Calculated properties

We ran r2SCAN on La24BiIn7O48(11-1) (Cm) and found that its surface formation energy is 0.96 J m-2.